{"compound": "MgCr2Pd8", "space_group": "C2/m, monoclinic", "method": "r²SCAN + spin-orbit coupling", "m_orb(Cr) for M ∥ b [μ_B]": 0.021, "orbital magnetic moment of chromium with spins along [0.37 0 1] [μ_B]": 0.009}